DFT results

r²SCAN gives Li₂H₆SO₃ [Amm2, orthorhombic] (remark: doubtful: it includes the strain energy of another functional's geometry) an energy of mixing from LiH3O2 and LiH3S2 in the C2/m structure of 15.99 meV/atom.

HSE06+D3 predicts that Li2H6S3O [Cm] (remark: doubtful: the cell and its end members may not have kept one structure) has an energy of mixing from LiH3O2 and LiH3S2 in the C2/m structure of 61.35 meV/atom.